{"formula": "YPt2Ge", "sg": "P63/mmc", "case": "(10-10) surface, 15.0 Å film", "xc": "hybrid DFT (HSE06)", "electron work function [eV]": 3.68}
{"formula": "tetragonal TaRh2Zn", "sg": "#139", "case": "Hg substitutional on Zn, site fraction 1/8", "xc": "hybrid DFT (HSE06)", "DOS within ~0.4 eV of EF [states/eV per atom]": 0.254}